Simulation summary

When V5CrAl2 (space group I4/mmm) is calculated with r2SCAN meta-GGA, the largest spin magnetic moment in an atom-centered sphere is 0.94 Bohr magnetons.
We ran r2SCAN meta-GGA on CuAg8Ga2 (space group C2/m) and found that its electronic density of states at the Fermi level N(E_F) is 0.27 per eV per atom.
We ran r2SCAN meta-GGA on HfTa5Nb6 (space group Immm) and found that its unscreened Drude plasma frequency ħω_p is 6.63 eV, its minimum unscreened plasma energy over polarizations is 5.97 eV, its energy of the lowest plasmon mode is 13.80 eV, its Q_LSP (−ε′/ε″) at 633 nm is 0.59, its percentage of solar radiation absorbed by an opaque slab is 31 % and its daylight transmission at 10 nm thickness is 37 %.
We ran r2SCAN meta-GGA on BaLa2Zn6 (space group P6/mmm) and found that its interband contribution to ε_2 at 0.5 eV is 79, its interband contribution to ε_2 at 0.75 eV is 44, its interband contribution to ε_2 at 1 eV is 36, its interband contribution to ε_2 at 1.25 eV is 31, its interband contribution to ε_2 at 1.5 eV is 21 and its interband contribution to ε_2 at 2 eV is 14.